r2SCAN+rVV10 run on Ba2ZnSb2 (Ibam) finished: magnetic moment = 0.00 μB/atom
r2SCAN meta-GGA run on triclinic La4 O18 Si5 W1 (P1, no. 1) finished: magnetic moment = 0.07 μB/atom